Relaxed structures from a DFT study of the reaction O-La(iPrCp)2* + O3 → O-La(iPrCp)(iPrCpO3)* (oxidant's insertion; following O-H* + La(iPrCp)3 → O-La(iPrCp)2* + iPrCpH; the grafted La is bonded to two O and two OH of the surface) on α-cristobalite SiO2(101) with 4.9 single silanols per nm²

They can include metastable forms and reference structures, such as a clean host or a free molecule. Learned potentials proposed many of the starting structures, and made any amorphous part.

A slab (C16H37LaO64Si32), relaxed in r2SCAN+rVV10 with the first 40 atoms held:
150
Lattice="12.8567 0 0 -2.0524 12.6918 0 0 0 27.5" pbc="T T F"
H 7.08 2.814 6
H 3.353 5.987 6
H -0.375 9.16 6
H 8.755 12.333 6
H 1.73 0.184 6.474
H 10.859 3.357 6.474
H 7.132 6.53 6.474
H 3.405 9.703 6.474
O 5.86 1.102 7.332
O 2.133 4.275 7.332
O 11.262 7.448 7.332
O 7.535 10.621 7.332
Si 6.589 2.542 7.355
Si 2.862 5.715 7.355
Si -0.866 8.888 7.355
Si 8.264 12.061 7.355
Si 2.254 0.295 7.843
O 9.267 0.518 7.773
Si 11.383 3.467 7.843
O 5.539 3.691 7.773
Si 7.656 6.64 7.843
O 1.812 6.864 7.773
Si 3.929 9.813 7.843
O 10.941 10.037 7.773
O 0 2.816 7.898
O 9.129 5.989 7.898
O 5.402 9.162 7.898
O 1.675 12.335 7.898
Si 5.232 0.017 8.345
O 2.383 1.84 8.29
Si 1.505 3.19 8.345
O 11.512 5.013 8.29
Si 10.634 6.363 8.345
O 7.785 8.186 8.29
Si 6.907 9.536 8.345
O 4.058 11.358 8.29
O 7.806 2.577 8.414
O 4.078 5.75 8.414
O 0.351 8.923 8.414
O 9.481 12.096 8.414
Si 5.373 4.893 8.847
Si 9.105 1.72 8.851
O 10.407 2.676 8.865
O 6.684 5.839 8.868
Si 1.652 8.07 8.857
O 2.961 9.015 8.861
Si 10.78 11.238 8.854
O -0.778 12.198 8.862
O 5.291 0.666 9.819
O 1.513 3.817 9.832
O 6.954 10.165 9.826
O 10.647 6.936 9.857
O 5.119 4.334 10.34
O 10.579 10.662 10.347
O 8.909 1.154 10.352
O 1.463 7.537 10.37
O 1.78 11.615 11.101
Si 4.585 0.339 11.232
O 5.593 8.392 11.217
O 0.013 2.18 11.258
Si 0.853 3.566 11.277
Si 10.028 6.709 11.327
Si 6.302 9.847 11.259
O 9.242 5.293 11.387
O 3.562 1.543 11.571
O -0.12 4.797 11.649
O 9.006 7.918 11.649
O 5.21 10.996 11.585
Si 9.379 1.297 11.893
Si 5.632 4.465 11.864
Si 1.961 7.774 11.898
Si -1.756 10.853 11.873
O 7.103 3.818 11.986
O 10.856 0.701 12.119
O 3.428 7.122 12.099
O -0.286 10.245 12.067
O 5.75 6.003 12.347
O 2.084 9.316 12.33
O -1.665 12.423 12.259
O 5.753 0.349 12.377
Si 12.401 1.093 12.373
O 9.443 2.838 12.379
O 2.021 3.509 12.394
Si 8.608 4.222 12.419
O 11.197 6.747 12.447
Si 4.979 7.424 12.373
O 7.452 9.919 12.391
Si 1.246 10.722 12.385
Si 3.343 2.648 12.725
Si 5.016 12.151 12.692
O 8.346 0.433 12.793
O 4.617 3.633 12.815
Si -0.301 5.931 12.79
Si 8.781 9.071 12.766
O 10.048 10.068 12.825
O 0.929 6.97 12.853
O 1.479 11.572 13.69
O 5.172 8.18 13.811
O -0.119 1.685 13.858
O 8.665 4.912 13.892
H -0.406 2.58 14.075
H 4.714 10.457 14.146
O 4.718 11.426 14.139
O 3.105 1.887 14.166
H 6.458 2.688 14.215
O -0.429 5.12 14.196
H 6.06 8.15 14.193
O 8.44 8.387 14.205
H 2.176 1.618 14.258
H 8.837 7.531 14.394
H 8.322 4.388 14.626
H 0.402 9.461 14.655
H -0.345 5.624 15.01
C 6.387 2.282 15.214
H 4.017 3.877 15.184
H 10.908 10.012 15.247
H 8.051 0.795 15.265
H -0.927 11.451 15.291
H 6.054 5.22 15.382
La 2.687 12.574 15.415
H 3.009 9.11 15.505
H -1.02 7.76 15.724
C 0.129 9.6 15.707
C 7.222 1.274 15.762
C -1.112 10.482 15.765
C 4.53 3.866 16.146
C 5.446 2.67 16.205
C 5.352 5.16 16.219
H 4.702 6.038 16.174
H 0.693 7.552 16.186
C 2.656 9.834 16.23
C -0.179 8.205 16.27
C 1.307 10.208 16.414
H -1.418 10.658 16.799
C 6.787 1.015 17.072
H 2.793 4.702 17.127
H 5.926 5.202 17.149
H 2.865 2.936 17.197
C 3.465 3.849 17.237
C 3.454 10.538 17.164
C 5.688 1.861 17.341
H -0.455 8.261 17.326
H 4.527 10.455 17.276
C 1.283 11.179 17.447
H 7.22 0.299 17.755
C 2.604 11.364 17.923
H 0.4 11.656 17.85
H 3.915 3.911 18.231
H 5.154 1.918 18.279
H 2.901 12.022 18.725

A slab (C16H37LaO64Si32), relaxed in r2SCAN+rVV10 with the first 40 atoms held:
150
Lattice="12.8567 0 0 -2.0524 12.6918 0 0 0 27.5" pbc="T T F"
H 7.08 2.814 6
H 3.353 5.987 6
H -0.375 9.16 6
H 8.755 12.333 6
H 1.73 0.184 6.474
H 10.859 3.357 6.474
H 7.132 6.53 6.474
H 3.405 9.703 6.474
O 5.86 1.102 7.332
O 2.133 4.275 7.332
O 11.262 7.448 7.332
O 7.535 10.621 7.332
Si 6.589 2.542 7.355
Si 2.862 5.715 7.355
Si -0.866 8.888 7.355
Si 8.264 12.061 7.355
Si 2.254 0.295 7.843
O 9.267 0.518 7.773
Si 11.383 3.467 7.843
O 5.539 3.691 7.773
Si 7.656 6.64 7.843
O 1.812 6.864 7.773
Si 3.929 9.813 7.843
O 10.941 10.037 7.773
O 0 2.816 7.898
O 9.129 5.989 7.898
O 5.402 9.162 7.898
O 1.675 12.335 7.898
Si 5.232 0.017 8.345
O 2.383 1.84 8.29
Si 1.505 3.19 8.345
O 11.512 5.013 8.29
Si 10.634 6.363 8.345
O 7.785 8.186 8.29
Si 6.907 9.536 8.345
O 4.058 11.358 8.29
O 7.806 2.577 8.414
O 4.078 5.75 8.414
O 0.351 8.923 8.414
O 9.481 12.096 8.414
Si 9.101 1.721 8.843
Si 10.774 11.239 8.845
O 10.411 2.669 8.864
Si 5.379 4.892 8.85
O 6.68 5.848 8.865
Si 1.649 8.067 8.859
O 2.956 9.014 8.864
O -0.774 12.188 8.867
O 5.292 0.608 9.848
O 1.538 3.782 9.848
O 10.663 7.017 9.82
O 6.976 10.153 9.834
O 8.845 1.164 10.327
O 5.193 4.316 10.349
O 10.509 10.666 10.329
O 1.449 7.52 10.37
O 9.299 5.241 11.177
O 5.496 8.508 11.222
Si 4.679 0.332 11.316
O 0.177 2.082 11.34
Si 0.936 3.508 11.318
Si 10.024 6.683 11.255
Si 6.283 9.928 11.267
O 1.789 11.636 11.271
O 3.666 1.557 11.642
O 8.929 7.811 11.646
O 5.309 11.15 11.591
O -0.102 4.697 11.664
Si 9.391 1.319 11.837
Si 11.056 10.793 11.842
O 10.864 0.654 11.901
Si 5.706 4.521 11.871
Si 1.924 7.691 11.911
O -0.326 10.163 11.917
O 7.186 3.92 12.081
O 3.408 7.074 12.101
O 9.565 2.87 12.276
Si 8.739 4.251 12.339
O 5.791 6.087 12.259
Si 4.954 7.464 12.327
O -1.719 12.327 12.344
Si 12.366 1.028 12.369
O 2.117 3.533 12.425
O 11.19 6.716 12.372
O 2.01 9.232 12.383
O 7.44 9.872 12.426
Si 1.165 10.613 12.365
O 5.793 0.297 12.48
Si 8.763 8.983 12.737
O 8.377 0.574 12.826
Si 3.457 2.686 12.772
O 4.689 3.734 12.849
Si -0.357 5.851 12.77
O 10.056 9.934 12.788
O 0.912 6.847 12.854
Si 5.107 12.173 12.865
O 12.407 1.73 13.838
O 8.928 4.998 13.782
O 5.238 8.204 13.756
O 1.164 11.267 13.84
H 8.501 12.137 13.861
H 1.217 12.221 13.968
H 9.825 4.976 14.145
O 3.3 1.858 14.163
O -0.727 5.157 14.198
O 8.45 8.336 14.217
O 5.102 11.388 14.232
H -0.417 4.255 14.332
H 8.491 7.372 14.278
H 11.996 1.21 14.544
H 4.822 7.878 14.577
C 8.471 11.971 14.927
H 3.231 2.321 14.999
H 2.974 10.044 15.147
H 10.002 10.383 15.228
La 6.524 10.035 15.408
H 8.895 0.646 15.591
C 9.22 11.004 15.64
H 1.94 7.853 15.725
H 0.769 9.168 15.775
C 7.58 12.588 15.838
H 4.162 7.187 16.074
C 2.787 9.815 16.203
C 1.669 8.771 16.251
H 1.393 11.443 16.43
C 4.646 8.02 16.578
H 3.072 11.909 16.711
C 4.066 9.292 16.808
H 10.44 8.742 16.91
C 2.338 11.115 16.863
C 8.798 11.011 16.985
C 7.779 11.988 17.099
C 5.856 7.922 17.311
H 1.428 8.507 17.284
H 6.495 7.051 17.367
H 8.829 8.267 17.459
C 9.74 8.798 17.747
C 4.933 9.974 17.694
H -1.392 10.952 17.715
H 2.194 10.978 17.938
C 6.024 9.127 18.013
H 7.26 12.244 18.014
C 9.45 10.254 18.11
H 4.775 10.968 18.087
C 10.744 10.958 18.537
H 10.19 8.268 18.59
H 6.831 9.361 18.691
H 10.553 11.997 18.809
H 8.768 10.271 18.968
H -1.656 10.454 19.392

A slab (C16H37LaO64Si32), relaxed in r2SCAN+rVV10 with the first 40 atoms held:
150
Lattice="12.8567 0 0 -2.0524 12.6918 0 0 0 27.5" pbc="T T F"
H 7.08 2.814 6
H 3.353 5.987 6
H -0.375 9.16 6
H 8.755 12.333 6
H 1.73 0.184 6.474
H 10.859 3.357 6.474
H 7.132 6.53 6.474
H 3.405 9.703 6.474
O 5.86 1.102 7.332
O 2.133 4.275 7.332
O 11.262 7.448 7.332
O 7.535 10.621 7.332
Si 6.589 2.542 7.355
Si 2.862 5.715 7.355
Si -0.866 8.888 7.355
Si 8.264 12.061 7.355
Si 2.254 0.294 7.843
O 9.266 0.518 7.774
Si 11.383 3.467 7.843
O 5.539 3.691 7.774
Si 7.656 6.64 7.843
O 1.812 6.864 7.774
Si 3.929 9.813 7.843
O 10.942 10.037 7.774
O 0 2.816 7.898
O 9.129 5.989 7.898
O 5.402 9.162 7.898
O 1.675 12.335 7.898
Si 5.232 0.017 8.345
O 2.383 1.84 8.29
Si 1.505 3.19 8.345
O 11.512 5.013 8.29
Si 10.634 6.363 8.345
O 7.785 8.186 8.29
Si 6.907 9.536 8.345
O 4.058 11.358 8.29
O 7.806 2.577 8.414
O 4.078 5.75 8.414
O 0.351 8.923 8.414
O 9.48 12.096 8.414
Si 9.1 1.721 8.844
Si 5.379 4.891 8.85
O 10.41 2.668 8.865
O 6.679 5.851 8.864
Si 1.649 8.065 8.851
O 2.955 9.014 8.865
Si 10.78 11.239 8.853
O -0.775 12.195 8.864
O 5.26 0.633 9.838
O 1.531 3.788 9.845
O 10.648 7.018 9.821
O 6.974 10.158 9.832
O 8.834 1.159 10.324
O 5.197 4.313 10.345
O 1.436 7.484 10.345
O 10.596 10.667 10.355
O 9.277 5.27 11.205
O 5.484 8.518 11.216
O 1.751 11.657 11.242
Si 4.62 0.37 11.297
O 0.122 2.133 11.34
Si 0.918 3.541 11.315
Si 10.011 6.708 11.265
Si 6.262 9.942 11.257
O 3.613 1.587 11.648
O -0.102 4.753 11.642
O 5.277 11.161 11.56
O 8.932 7.855 11.656
Si 9.364 1.32 11.839
O 10.837 0.658 11.917
Si 5.697 4.523 11.87
Si 1.932 7.676 11.872
Si 11.067 10.842 11.895
O 7.174 3.919 12.095
O 3.407 7.042 12.069
O -0.315 10.244 12.136
O 5.806 6.097 12.235
O 9.542 2.872 12.269
Si 4.946 7.455 12.304
O 2.063 9.234 12.267
O -1.731 12.389 12.349
O 5.752 0.33 12.444
Si 12.33 1.075 12.374
O 2.087 3.558 12.428
Si 8.724 4.258 12.353
O 11.181 6.749 12.378
O 7.407 9.9 12.427
Si 1.235 10.62 12.379
Si 8.741 9.027 12.747
O 8.342 0.566 12.818
Si 3.427 2.716 12.801
O 4.662 3.762 12.838
Si -0.36 5.888 12.765
O 0.907 6.893 12.849
O 10.022 9.998 12.806
Si 5.051 12.191 12.823
O 5.192 8.188 13.75
O 12.368 1.774 13.843
O 8.925 4.984 13.803
O 1.435 11.287 13.851
H 8.56 12.055 13.855
H 9.824 4.962 14.16
O -0.726 5.195 14.192
O 8.412 8.385 14.224
H 2.35 11.367 14.154
O 4.939 11.397 14.185
H 3.037 1.135 14.328
O 3.312 2.055 14.269
H 8.469 7.423 14.297
H -0.322 4.342 14.387
H 4.657 7.918 14.51
H 11.955 1.263 14.553
C 8.428 11.953 14.921
H 8.862 0.727 15.365
La 6.404 10.085 15.403
H 9.863 10.334 15.444
C 7.492 12.657 15.714
C 9.085 11.014 15.755
H 3.273 8.319 15.891
H 2.561 10.809 16.294
H 5.462 6.825 16.486
C 4.116 8.612 16.509
H 4.355 12.532 16.494
C 5.246 7.825 16.84
C 7.563 12.137 17.021
C 8.553 11.121 17.057
C 4.19 9.836 17.215
C 3.122 10.895 17.233
H 4.931 0.355 17.316
H 9.188 8.448 17.343
C 3.685 12.311 17.328
H 10.711 9.334 17.421
C 6.026 8.561 17.753
H 6.983 12.479 17.867
C 9.787 9.119 17.964
C 5.374 9.795 17.988
H 6.946 8.229 18.213
H 1.709 9.629 18.306
C 9.041 10.41 18.29
H 4.238 12.446 18.261
C 2.137 10.63 18.378
H 1.322 11.357 18.364
H 10.819 11.624 18.538
H 5.71 10.562 18.669
H 10.059 8.588 18.877
H 8.17 10.16 18.909
C 9.936 11.342 19.117
H 2.648 10.707 19.341
H 9.408 12.256 19.388
H 10.27 10.85 20.033

A slab (C16H37LaO64Si32), relaxed in r2SCAN+rVV10 with the first 40 atoms held:
150
Lattice="12.8567 0 0 -2.0524 12.6918 0 0 0 27.5" pbc="T T F"
H 7.08 2.814 6
H 3.353 5.987 6
H -0.375 9.16 6
H 8.755 12.333 6
H 1.73 0.184 6.474
H 10.859 3.357 6.474
H 7.132 6.53 6.474
H 3.405 9.703 6.474
O 5.86 1.102 7.332
O 2.133 4.275 7.332
O 11.262 7.448 7.332
O 7.535 10.621 7.332
Si 6.589 2.542 7.355
Si 2.862 5.715 7.355
Si -0.866 8.888 7.355
Si 8.264 12.061 7.355
Si 2.254 0.295 7.843
O 9.267 0.518 7.773
Si 11.383 3.467 7.843
O 5.539 3.691 7.773
Si 7.656 6.64 7.843
O 1.812 6.864 7.773
Si 3.929 9.813 7.843
O 10.941 10.037 7.773
O 0 2.816 7.898
O 9.129 5.989 7.898
O 5.402 9.162 7.898
O 1.675 12.335 7.898
Si 5.232 0.017 8.345
O 2.383 1.84 8.29
Si 1.505 3.19 8.345
O 11.512 5.013 8.29
Si 10.634 6.363 8.345
O 7.785 8.186 8.29
Si 6.907 9.536 8.345
O 4.058 11.358 8.29
O 7.806 2.577 8.414
O 4.078 5.75 8.414
O 0.351 8.923 8.414
O 9.481 12.096 8.414
Si 9.1 1.721 8.844
Si 5.379 4.891 8.85
Si 10.778 11.24 8.847
O 10.41 2.669 8.865
O 6.68 5.849 8.865
Si 1.649 8.066 8.853
O 2.956 9.014 8.864
O -0.775 12.192 8.865
O 5.278 0.625 9.844
O 1.528 3.783 9.846
O 10.658 7.013 9.823
O 6.978 10.151 9.835
O 8.835 1.161 10.326
O 5.192 4.313 10.345
O 10.558 10.662 10.339
O 1.44 7.501 10.354
O 9.294 5.245 11.192
O 5.489 8.503 11.214
O 1.77 11.627 11.205
Si 4.64 0.339 11.301
O 0.13 2.111 11.338
Si 0.923 3.522 11.318
Si 10.021 6.686 11.261
Si 6.273 9.923 11.262
O 8.931 7.822 11.649
O 5.293 11.141 11.578
O 3.63 1.553 11.658
O -0.097 4.729 11.661
Si 9.364 1.313 11.843
O 10.837 0.648 11.917
Si 5.697 4.51 11.87
Si 1.935 7.681 11.885
Si 11.056 10.82 11.868
O -0.323 10.21 12.046
O 7.179 3.911 12.078
O 3.41 7.047 12.074
O 9.546 2.862 12.284
Si 8.727 4.248 12.346
O 5.798 6.079 12.254
Si 4.952 7.448 12.311
O 2.054 9.235 12.308
Si 1.209 10.615 12.341
O -1.734 12.36 12.343
Si 12.335 1.052 12.371
O 2.1 3.531 12.422
O 11.185 6.729 12.381
O 7.421 9.872 12.43
O 5.751 0.271 12.469
Si 8.754 8.994 12.738
O 8.341 0.562 12.823
Si 3.439 2.689 12.801
O 4.676 3.732 12.839
Si -0.353 5.875 12.774
O 0.911 6.882 12.849
O 10.035 9.962 12.791
Si 5.071 12.161 12.85
O 5.213 8.191 13.744
O 12.388 1.744 13.842
O 8.918 4.991 13.791
O 1.294 11.343 13.794
H 8.435 12.162 13.869
H 9.81 4.955 14.162
O -0.714 5.197 14.209
O 8.441 8.349 14.219
H 2.172 11.438 14.183
O 5.014 11.365 14.214
H 2.953 1.15 14.334
O 3.32 2.036 14.273
H 8.496 7.387 14.287
H -0.305 4.349 14.412
H 11.975 1.232 14.552
H 4.887 7.784 14.57
C 8.395 11.985 14.933
H 2.957 9.666 15.077
H 9.955 10.427 15.236
La 6.485 10.014 15.39
H 8.791 0.627 15.595
C 9.159 11.029 15.646
H 2.132 7.4 15.671
H 0.833 8.588 15.67
C 7.486 12.579 15.84
H 4.392 6.955 16.081
C 2.766 9.444 16.137
C 1.757 8.294 16.173
H 1.204 10.925 16.349
C 4.781 7.842 16.574
H 2.826 11.564 16.644
C 4.082 9.059 16.767
C 2.177 10.695 16.783
H 10.433 8.801 16.906
C 8.729 11.021 16.989
C 7.687 11.976 17.1
H 1.518 8.025 17.205
C 5.981 7.876 17.326
H 6.693 7.067 17.416
H 8.839 8.276 17.454
C 4.866 9.841 17.648
C 9.732 8.833 17.744
H -1.467 11.044 17.732
H 2.044 10.545 17.857
C 6.024 9.106 18.002
H 4.61 10.824 18.017
H 7.159 12.218 18.012
C 9.396 10.278 18.113
H 10.198 8.314 18.584
C 10.666 11.02 18.551
H 6.792 9.428 18.688
H 10.442 12.05 18.83
H 8.712 10.269 18.969
H 11.134 10.523 19.404

A slab (C16H37LaO67Si32), relaxed in r2SCAN+rVV10 with the first 40 atoms held:
153
Lattice="12.8567 0 0 -2.0524 12.6918 0 0 0 27.5" pbc="T T F"
H 7.08 2.814 6
H 3.353 5.987 6
H -0.375 9.16 6
H 8.755 12.333 6
H 1.73 0.184 6.474
H 10.859 3.357 6.474
H 7.132 6.53 6.474
H 3.405 9.703 6.474
O 5.86 1.102 7.332
O 2.133 4.275 7.332
O 11.262 7.448 7.332
O 7.535 10.621 7.332
Si 6.589 2.542 7.355
Si 2.862 5.715 7.355
Si -0.866 8.888 7.355
Si 8.264 12.061 7.355
Si 2.254 0.295 7.843
O 9.267 0.518 7.773
Si 11.383 3.467 7.843
O 5.539 3.691 7.773
Si 7.656 6.64 7.843
O 1.812 6.864 7.773
Si 3.929 9.813 7.843
O 10.941 10.037 7.773
O 0 2.816 7.898
O 9.129 5.989 7.898
O 5.402 9.162 7.898
O 1.675 12.335 7.898
Si 5.232 0.017 8.345
O 2.383 1.84 8.29
Si 1.505 3.19 8.345
O 11.512 5.013 8.29
Si 10.634 6.363 8.345
O 7.785 8.186 8.29
Si 6.907 9.536 8.345
O 4.058 11.358 8.29
O 7.806 2.577 8.414
O 4.078 5.75 8.414
O 0.351 8.923 8.414
O 9.481 12.096 8.414
Si 9.104 1.722 8.846
Si 10.777 11.239 8.845
O 10.409 2.673 8.863
Si 5.38 4.889 8.853
O 6.676 5.855 8.865
Si 1.648 8.067 8.855
O 2.959 9.013 8.865
O -0.774 12.188 8.866
O 5.288 0.608 9.844
O 1.49 3.81 9.838
O 10.65 7.047 9.801
O 6.983 10.133 9.846
O 8.879 1.157 10.334
O 10.536 10.651 10.329
O 5.218 4.305 10.352
O 1.437 7.527 10.364
O 9.265 5.302 11.176
Si 10.003 6.737 11.234
Si 4.642 0.388 11.307
Si 0.912 3.584 11.334
O 5.453 8.562 11.288
Si 6.263 9.965 11.269
O 1.745 11.693 11.301
O 0.157 2.152 11.384
O 5.313 11.216 11.544
O 3.662 1.634 11.593
O 8.908 7.888 11.596
O -0.114 4.779 11.704
Si 9.42 1.353 11.845
Si 11.067 10.83 11.844
Si 5.707 4.515 11.883
Si 1.898 7.719 11.904
O 10.879 0.676 11.973
O -0.328 10.179 11.996
O 7.198 3.957 12.134
O 3.375 7.073 12.099
O 9.577 2.913 12.24
O 5.778 6.101 12.226
O 11.161 6.81 12.343
Si 4.916 7.449 12.318
O 2.039 9.268 12.346
O -1.682 12.372 12.284
Si 12.392 1.07 12.419
O 2.134 3.623 12.387
Si 8.757 4.295 12.35
Si 1.176 10.641 12.396
O 5.779 0.356 12.457
O 7.391 9.905 12.47
Si 8.753 9.029 12.713
O 8.379 0.618 12.83
Si 3.424 2.718 12.776
Si -0.407 5.934 12.812
O 10.018 10.014 12.794
Si 5.091 12.244 12.807
O 4.691 3.741 12.861
O 0.872 6.935 12.868
O 9.012 5.031 13.786
O 5.154 8.107 13.824
O 12.342 1.577 13.935
O 1.266 11.25 13.89
H 8.642 12.057 13.917
H 1.197 12.204 14.03
O 3.195 1.864 14.12
H 9.934 5.023 14.102
O -0.85 5.351 14.24
O 8.426 8.353 14.183
O 5.081 11.411 14.162
H 8.588 7.402 14.265
H 0.16 2.115 14.396
H 4.623 7.674 14.508
H -0.279 4.656 14.717
H 2.925 2.362 14.939
H 2.958 9.065 14.966
C 8.479 11.882 14.968
La 6.392 9.988 15.237
O 0.589 3.539 15.31
H 3.354 6.561 15.292
H 1.654 6.97 15.33
H 8.942 0.689 15.444
H 9.922 10.259 15.435
C 2.598 7.131 15.848
C 9.139 10.92 15.77
C 7.54 12.591 15.786
O 1.6 4.162 15.984
C 2.887 8.629 15.974
H 0.79 9.123 16.082
O 2.667 3.426 16.169
H 5.275 6.934 16.595
C 1.702 9.328 16.645
C 4.173 8.891 16.718
H 1.833 10.409 16.668
H 2.535 6.667 16.834
C 5.248 7.961 16.932
C 8.667 11.045 17.08
C 7.65 12.093 17.068
H 9.524 8.441 17.39
H 10.97 9.451 17.421
C 4.527 10.082 17.388
H 3.932 10.983 17.43
C 6.217 8.57 17.74
H 1.573 8.965 17.668
H 7.127 12.461 17.938
C 10.077 9.171 17.984
C 5.764 9.883 18.036
H 7.119 8.106 18.112
C 9.232 10.4 18.304
H 10.901 11.78 18.471
H 6.236 10.574 18.714
H 10.406 8.686 18.904
H 8.402 10.098 18.955
C 10.061 11.439 19.079
H 9.464 12.311 19.347
H 10.455 10.995 19.996

A slab (C16H37LaO67Si32), relaxed in r2SCAN+rVV10 with the first 40 atoms held:
153
Lattice="12.8567 0 0 -2.0524 12.6918 0 0 0 27.5" pbc="T T F"
H 7.08 2.814 6
H 3.353 5.987 6
H -0.375 9.16 6
H 8.755 12.333 6
H 1.73 0.184 6.474
H 10.859 3.357 6.474
H 7.132 6.53 6.474
H 3.405 9.703 6.474
O 5.86 1.102 7.332
O 2.133 4.275 7.332
O 11.262 7.448 7.332
O 7.535 10.621 7.332
Si 6.589 2.542 7.355
Si 2.862 5.715 7.355
Si -0.866 8.888 7.355
Si 8.264 12.061 7.355
Si 2.254 0.295 7.843
O 9.267 0.518 7.773
Si 11.383 3.467 7.843
O 5.539 3.691 7.773
Si 7.656 6.64 7.843
O 1.812 6.864 7.773
Si 3.929 9.813 7.843
O 10.941 10.037 7.773
O 0 2.816 7.898
O 9.129 5.989 7.898
O 5.402 9.162 7.898
O 1.675 12.335 7.898
Si 5.232 0.017 8.345
O 2.383 1.84 8.29
Si 1.505 3.19 8.345
O 11.512 5.013 8.29
Si 10.634 6.363 8.345
O 7.785 8.186 8.29
Si 6.907 9.536 8.345
O 4.058 11.358 8.29
O 7.806 2.577 8.414
O 4.078 5.75 8.414
O 0.351 8.923 8.414
O 9.481 12.096 8.414
Si 9.102 1.722 8.846
Si 10.773 11.239 8.843
O 10.411 2.67 8.864
Si 5.379 4.892 8.85
O 6.681 5.848 8.862
Si 1.651 8.067 8.862
O 2.955 9.02 8.861
O -0.775 12.187 8.868
O 5.275 0.624 9.842
O 10.677 7.019 9.816
O 6.98 10.128 9.845
O 1.513 3.779 9.851
O 8.864 1.171 10.339
O 5.197 4.302 10.339
O 10.494 10.667 10.326
O 1.47 7.535 10.38
O 9.266 5.275 11.17
Si 10.008 6.707 11.239
O 1.734 11.668 11.245
Si 4.627 0.363 11.296
Si 0.901 3.538 11.323
O 5.42 8.571 11.298
Si 6.252 9.947 11.267
O 0.104 2.126 11.353
O 5.335 11.232 11.527
O 3.619 1.585 11.628
O 8.92 7.862 11.581
O -0.11 4.752 11.667
Si 11.027 10.807 11.841
Si 9.369 1.353 11.86
Si 5.688 4.556 11.863
Si 1.943 7.726 11.925
O -0.36 10.168 11.934
O 10.827 0.663 12.001
O 7.165 3.939 12.098
O 5.79 6.123 12.198
O 3.409 7.113 12.164
O 9.55 2.908 12.277
Si 8.712 4.286 12.338
Si 1.133 10.643 12.349
O -1.739 12.346 12.327
Si 12.349 1.049 12.389
O 2.076 3.541 12.431
O 11.152 6.744 12.379
Si 4.962 7.502 12.448
O 2.001 9.28 12.375
O 5.744 0.318 12.459
O 7.397 9.885 12.456
Si 8.736 8.989 12.71
O 8.327 0.632 12.847
Si 3.433 2.717 12.767
O 4.658 3.766 12.821
Si -0.37 5.91 12.769
O 10.009 9.972 12.796
Si 5.071 12.217 12.809
O 0.889 6.913 12.854
O 8.921 5.045 13.775
O 1.122 11.329 13.815
O 12.457 1.726 13.866
O 5.274 8.047 13.919
H 1.188 12.287 13.913
H 8.401 12.027 13.958
H 9.825 5.026 14.122
H 8.44 7.3 14.148
O 3.312 1.893 14.166
O -0.745 5.247 14.211
O 8.446 8.27 14.162
O 5.043 11.376 14.15
H -0.218 4.494 14.497
H 12.137 1.199 14.605
H 5.048 6.622 14.824
H 3.379 2.415 14.971
O 3.382 5.681 14.973
C 8.326 11.792 15.011
La 6.264 9.805 15.174
O 2.889 4.6 15.347
O 4.857 5.746 15.281
H 9.837 10.168 15.267
H 2.764 10.379 15.27
H 8.793 0.501 15.701
C 9.059 10.777 15.698
C 7.447 12.411 15.933
H 1.729 12.418 16.209
H 3.492 12.523 16.215
H 3.685 7.748 16.289
H 0.574 10.214 16.304
C 2.709 10.504 16.357
H 1.465 8.722 16.606
C 2.636 11.998 16.644
C 4.276 8.478 16.817
C 1.435 9.791 16.824
H 10.17 8.443 16.919
C 3.928 9.871 16.952
C 8.661 10.776 17.032
C 7.652 11.801 17.172
C 5.485 8.234 17.492
H 5.973 7.275 17.589
H 8.581 8.05 17.581
C 4.914 10.455 17.736
H -1.511 10.628 17.66
H 2.608 12.189 17.721
C 9.53 8.545 17.799
H 1.293 9.915 17.901
C 5.88 9.447 18.087
C 9.32 10.018 18.147
H 4.939 11.485 18.054
H 7.19 12.08 18.108
C 10.658 10.682 18.506
H 10.011 8.016 18.624
H 6.712 9.582 18.759
H 10.52 11.733 18.763
H 8.679 10.082 19.033
H 11.122 10.176 19.356
